Calculated properties

r2SCAN+rVV10 run on AgCu₂Ni(100) surface (space group No. 119), thickness t = 7.4 Å finished: average DOS within approximately ±0.2 eV of the Fermi level = 0.560 states/eV per atom
DFT (LDA) run on CHf₂N (space group No. 123) finished: average DOS within approximately ±0.2 eV of the Fermi level = 0.221 states/eV per atom, Fermi velocity averaged over the Fermi surface = 8.870 10⁵ m/s